formula, case, functional, remark, binding energy (positive if bound) relative to interstitial H 8.3 Å into the Si0.75Ge0.25 (Fermi level at the VBM of Si0.75Ge0.25) [eV], binding energy (positive if bound) relative to interstitial H 8.3 Å into the Si0.75Ge0.25 (Fermi level at mid-gap of Si0.75Ge0.25) [eV], binding energy (positive if bound) relative to interstitial H 8.3 Å into the Si0.75Ge0.25 (Fermi level at the CBM of Si0.75Ge0.25) [eV]
SiO2 on Si0.75Ge0.25(001) strained to the silicon lattice, "Si dangling bond (backed by two Si and one Ge, a model of the Pb1 centre) with added H near the interface, 1.0 Å into the Si0.75Ge0.25 from interface 1", HSE, one site in one model; a lower structure may be missing; this method missed its lab check, 2.16, 2.62, 2.03